Computed values

| Compound | Symmetry | System | Functional | Remark | Result |
|---|---|---|---|---|---|
| N2OSi2 | Cmc21 | defect pair of a N-on-O antisite and interstitial H, charge -1, spin 1/2, about Cs symmetry, nucleus: N with 3 Si at 1.71 to 1.76 Å, 1.76 Å from the atom with the most spin, mean of 2 alike | r²SCAN on HSE06 geometries | this charge is never the stable one | ¹⁴N nuclear quadrupole coupling constant -2.10 MHz; local spin population from Voronoi analysis 0.041 electrons |
| Si(100)-(2×1) with the dangling bond of each dimer atom saturated by H | - | gain peak (mostly the N-C stretch of CH3 bonded to N) in the infrared difference spectrum (after less before, reacting groups only, field normal to the surface, 20 cm-1 line width) of the step Si-H* + Hf(NEtMe)4 → Si-Hf(NEtMe)3* + HNEtMe, cell area 1.2 nm² | r²SCAN+rVV10 | the product may have lower forms | band position (harmonic approximation) 986 cm-1 |
| P21/c ZrO2 with 6.25% of the cations replaced by Al, charge-balanced by O vacancies at 1.56% site concentration | - | zero external stress, random alloy modelled by one Zr30Al2O63 SQS | r²SCAN+rVV10 | - | ⟨Z*⟩ of Al 3.34 e; ⟨Z*⟩ of Zr 5.24 e; ⟨Z*⟩ of O -2.60 e |
| oxygen vacancy in TiN(001)/a-HfO2/TiN(001) stack with 5.2 extra O atoms per nm² | - | interface 2, 2.1 Å from the electrode's outermost plane, site bonded to 2 Hf and 1 Ti, 8.6×10¹³ /cm² | HSE06 hybrid DFT | one site in one model; includes another atom's leaving its site | change in the electrode's Bader electron count caused by the defect 0.81 |
| O2Zr | Pca21 | interstitial Na | r2SCAN meta-GGA | this charge state isn't settled | Bader charge of the Na atom in charge state -1 0.82 e |
| Ga2O3 with an amorphous structure | - | Ga atom (bonded to 5 O; to 6 O without the defect; 1.98 Å from the defect) at an O vacancy (charge 0; the missing O was bonded to 4 Ga; nearest metals Ga at 1.4 Å, Ga at 2.0 Å, Ga at 2.1 Å, Ga at 2.2 Å and Ga at 3.4 Å) | HSE06 on r²SCAN geometries | such values missed their lab check; a learned potential made the glass | ⁷¹Ga quadrupole coupling constant (C_Q) -20.2 MHz |
| bcc-Mo(110)/RuAl(110) (CsCl structure) heterointerface | - | written bottom/top, 11:6 surface unit cells matched, mismatch strain up to 0.6%, each crystal twisted by 9° from the previous one (close-packed rows) | r2SCAN meta-GGA | this method missed its lab check; an idealized interface; it has moments that may be an artifact | interfacial work of adhesion, RuAl overlayer on Mo 4.57 J/m2 |
| low-density amorphous InGaZnO4 (5.24 g/cm³) | - | Zn atom (neighbours O at 1.95, 1.96, 1.99 and 2.01 Å; nearest metal In at 2.89 Å; 2.93 Å from the defect) at interstitial H (charge +1; as a hydroxyl; nearest metals Ga at 2.4 Å, Zn at 2.5 Å, In at 2.9 Å, Zn at 2.9 Å and Zn at 3.0 Å) | r2SCAN meta-GGA | not checked against measurements; a learned potential made the glass; includes a lasting rearrangement of the glass; without the cell's charged background, about 0.2 eV higher per unit of positive charge; with the core hole its sign may differ | initial-state zinc 1s core-electron binding energy minus its mean value in the film without defects 0.36 eV; ΔEB(Zn 1s, initial state) with respect to the same site in the defect-free cell 0.40 eV |
| clean (110) facet of W | - | full inhibitor layer of 1,3-dimethylimidazol-2-ylidene (bound by IMe → C5H7N2* + ½ H2), 1.48 nm² supercell, coverage of 3.4 molecules/nm² | RPBE//r²SCAN+rVV10 | r2SCAN+rVV10 missed its lab check on layers' densities and losses; the full layer is bonded otherwise than a lone molecule | mean ΔE_rxn per molecule -0.59 eV; reaction energy of putting back the most weakly held molecule 0.45 eV |
| tetragonal (P42/nmc) ZrO2 with Sr on 3.12% of the cation sites and compensating vacancies on 1.56% of the O sites | - | clamped to the polar phase's (111) plane at -1% biaxial strain, in its own lowest orientation, one quasi-random Zr31SrO63 cell | HSE06 on r²SCAN+rVV10 geometries | the same calculation in r2SCAN+rVV10 missed its lab check | energy relative to the polar orthorhombic Pca2_1 film 15.5 meV per formula unit |
| zinc-blende CSi | - | interstitial Ta | r²SCAN with HSE06 band edges | a lower state may be missing; spin-orbit coupling matters here, and is left out; less sure for a partly filled d or f shell; an unsure finite-size correction; a charge may not be stable | (+4/+5) level relative to the valence band maximum 0.44 eV; (+4/+5) level's depth below the conduction band minimum 1.79 eV; (+3/+4) level relative to the valence band maximum 0.55 eV; (+3/+4) level's depth below the conduction band minimum 1.67 eV |
| the reaction CH3NCH2* + O* → CH3NCH* + OH* on Mo(321) | - | - | RPBE//rev-vdW-DF2 | - | energy barrier measured from the isolated adsorbed reactants 1.62 eV |
| transgranular (lattice) diffusion of Ni in fcc Al | - | - | r2SCAN meta-GGA | this method missed its lab check | vacancy-mediated migration barrier of substitutional Ni on Al sites, as an Ni–vacancy pair 1.01 eV; migration barrier of the Ni interstitial or interstitialcy 1.09 eV |
| AlN with 8.33% cation-site La doping in the layered-hexagonal (h-BN-type) phase, layers held planar | - | zero external stress, random alloy modelled by one Al44La4N48 SQS | DFT-LDA | not checked against measurements | lattice constant a 3.355 angstrom; c-axis length 4.272 angstrom |
| gas-phase dissociative ionization e⁻ + c-C4H6F2 → C4H5F2⁺ (SMILES FC1(F)[CH]CC1) (rearranged) + H + 2 e⁻ | - | parent molecule: 1,1-difluorocyclobutane | PBE0-D3(BJ)//ωB97X-D3(BJ) | - | thermochemical threshold at 0 K 11.24 eV |
| the gas-phase silylation MoO2F2 + SiHCl3 → MoO2(SiCl3)F + HF | - | - | transition-state theory with Eckart tunneling on PBE0-D3(BJ)//ωB97X-D3(BJ) | not checked against measurements | log10 k at 100 °C (high-pressure limit, k in cm³ molecule⁻¹ s⁻¹) -37.7; log10 k at 200 °C (high-pressure limit, k in cm³ molecule⁻¹ s⁻¹) -32.9; log10 k at 300 °C (high-pressure limit, k in cm³ molecule⁻¹ s⁻¹) -29.6; log10 k at 400 °C (high-pressure limit, k in cm³ molecule⁻¹ s⁻¹) -27.4 |